{"formula": "Zr4GeC2As", "case": "(11-20) slab, about 8 Å thick, with Ti for the outermost Zr", "xc": "r2SCAN", "electronic density of states near the Fermi level (within about 0.2 eV) [states/eV per atom]": 0.336, "spin polarization near E_F [%]": 8.47, "highest spin moment of any atom [μ_B]": 0.303}
{"formula": "Mg2La2Sb2N", "sg": "I4/mmm", "case": "(100) surface, 9.1 Å film", "xc": "PBEsol", "electronic density of states near the Fermi level (within about 0.2 eV) [states/eV per atom]": 0.453}
{"formula": "Al5CuCo2Ru2(110) surface", "sg": "#123", "case": "8.4 Å film", "xc": "HISS", "electronic density of states near the Fermi level (within about 0.2 eV) [states/eV per atom]": 0.299}
{"formula": "In2RuMg(110) surface", "sg": "#63", "case": "9.7 Å film", "xc": "LDA", "electronic density of states near the Fermi level (within about 0.2 eV) [states/eV per atom]": 0.687}
{"formula": "La5Se4S", "sg": "I4/mmm", "xc": "PBEsol", "electronic density of states near the Fermi level (within about 0.2 eV) [states/eV per atom]": 0.580, "Hill-averaged shear modulus G_H [GPa]": 36.76, "VRH Young's modulus [GPa]": 95.53, "C11 [GPa]": 126.6, "C12 [GPa]": 91.04, "C13 [GPa]": 19.68}
{"formula": "ZnIr2V(110) surface", "sg": "#123", "case": "9.9 Å film", "xc": "HSEsol", "electronic density of states near the Fermi level (within about 0.2 eV) [states/eV per atom]": 0.482}
{"formula": "Mg3Y2Sc", "sg": "P4/mmm", "xc": "HSE06", "electronic density of states near the Fermi level (within about 0.2 eV) [states/eV per atom]": 0.835}
{"formula": "Sn2Ag3Au4(100) surface", "sg": "#12", "case": "17.5 Å film", "xc": "PBEsol", "electronic density of states near the Fermi level (within about 0.2 eV) [states/eV per atom]": 0.327}
{"formula": "InPt3(0001) surface", "sg": "#194", "case": "6.9 Å film", "xc": "WC", "remark": "doubtful", "electronic density of states near the Fermi level (within about 0.2 eV) [states/eV per atom]": 1.145}
{"formula": "PtAu3", "sg": "Pmmm", "case": "(110) surface, 11.6 Å film", "xc": "r2SCAN", "electronic density of states near the Fermi level (within about 0.2 eV) [states/eV per atom]": 0.351}
{"formula": "ZnBa2", "sg": "#140", "xc": "PBEsol", "electronic density of states near the Fermi level (within about 0.2 eV) [states/eV per atom]": 1.125}
{"formula": "orthorhombic FeB4(001) surface", "case": "6.0 Å film", "xc": "PBEsol", "electronic density of states near the Fermi level (within about 0.2 eV) [states/eV per atom]": 0.285, "spin polarization near E_F [%]": -5.13, "highest spin moment of any atom [μ_B]": 0.699}
{"formula": "Co3Cu", "sg": "P4/mmm", "case": "(110) surface, 7.0 Å film", "xc": "r2SCAN", "electronic density of states near the Fermi level (within about 0.2 eV) [states/eV per atom]": 0.741, "spin polarization near E_F [%]": -68.56, "highest spin moment of any atom [μ_B]": 1.979}
{"formula": "Ga2Cu3Pd4(10-10) surface", "sg": "#164", "case": "3.6 Å film", "xc": "HSE06", "remark": "doubtful", "electronic density of states near the Fermi level (within about 0.2 eV) [states/eV per atom]": 0.208}
{"formula": "PdPtMg3", "case": "(001) slab, about 9 Å thick ({110} on the underlying tetragonal axes), with Zn for the outermost Mg", "xc": "HSE12s", "electronic density of states near the Fermi level (within about 0.2 eV) [states/eV per atom]": 0.336}
{"formula": "ScTiIrNi", "sg": "F-43m", "case": "(110) surface, 6.6 Å film", "xc": "r2SCAN+rVV10", "electronic density of states near the Fermi level (within about 0.2 eV) [states/eV per atom]": 0.785}
{"formula": "Sn4AuPt2", "case": "(0001) slab, about 9 Å thick (on the ordered crystal's own axes)", "xc": "r2SCAN", "electronic density of states near the Fermi level (within about 0.2 eV) [states/eV per atom]": 0.597}
{"formula": "Al2CuNi(11-20) surface", "sg": "#160", "case": "6.8 Å film", "xc": "SOGGA", "electronic density of states near the Fermi level (within about 0.2 eV) [states/eV per atom]": 0.684}
{"formula": "AlTa2C(11-20) surface", "sg": "#160", "case": "4.6 Å film", "xc": "HSE06", "electronic density of states near the Fermi level (within about 0.2 eV) [states/eV per atom]": 0.351}
{"formula": "K2VBr6", "case": "(111) film, about 12 Å thick (on the ordered crystal's own axes), with Ag for the outermost K", "xc": "r2SCAN", "remark": "doubtful: the average over energy may be far from the value at the Fermi level itself, and can even change the other way", "electronic density of states near the Fermi level (within about 0.2 eV) [states/eV per atom]": 0.503}
{"formula": "C40 NbGe2(0001) surface", "case": "11.3 Å film", "xc": "HSE06", "electronic density of states near the Fermi level (within about 0.2 eV) [states/eV per atom]": 0.557}
{"formula": "Sn4NiIr", "sg": "#123", "xc": "BEEF-vdW", "electronic density of states near the Fermi level (within about 0.2 eV) [states/eV per atom]": 0.346}
{"formula": "AlPdZr2", "case": "(110) slab, about 11 Å thick, with In for the outermost Al", "xc": "HSE06", "electronic density of states near the Fermi level (within about 0.2 eV) [states/eV per atom]": 0.467}
{"formula": "Pt3CoFe2", "sg": "#10", "xc": "HISS", "electronic density of states near the Fermi level (within about 0.2 eV) [states/eV per atom]": 0.290, "spin polarization near E_F [%]": -30.83, "highest spin moment of any atom [μ_B]": 3.507}
{"formula": "InMgSrBa", "sg": "#216", "xc": "r2SCAN+D3(BJ)", "electronic density of states near the Fermi level (within about 0.2 eV) [states/eV per atom]": 0.773, "average Fermi velocity [10⁵ m/s]": 4.046}
{"formula": "PdHfSi", "sg": "#189", "xc": "rev-vdW-DF2", "electronic density of states near the Fermi level (within about 0.2 eV) [states/eV per atom]": 0.380}
{"formula": "Rh2V3Ta3(10-10) surface", "sg": "#155", "case": "10.0 Å film", "xc": "r2SCAN+SOC", "electronic density of states near the Fermi level (within about 0.2 eV) [states/eV per atom]": 1.065}
{"formula": "In2AuBa8(001) surface", "sg": "#12", "case": "22.7 Å film", "xc": "r2SCAN+D4+SOC", "electronic density of states near the Fermi level (within about 0.2 eV) [states/eV per atom]": 1.000}
{"formula": "Zn5Zr4Ca", "sg": "#123", "xc": "GAM", "electronic density of states near the Fermi level (within about 0.2 eV) [states/eV per atom]": 0.513}
{"formula": "TiMoReS6", "sg": "Cm", "case": "sheet, 1 layer", "xc": "r2SCAN+rVV10", "electronic density of states near the Fermi level (within about 0.2 eV) [states/eV per atom]": 0.183}
{"formula": "YPo(001) surface", "sg": "#225", "case": "12.5 Å film", "xc": "r2SCAN+rVV10", "electronic density of states near the Fermi level (within about 0.2 eV) [states/eV per atom]": 0.625}
{"formula": "TaNb2Ge2", "sg": "P4/mbm", "xc": "r2SCAN", "electronic density of states near the Fermi level (within about 0.2 eV) [states/eV per atom]": 0.526}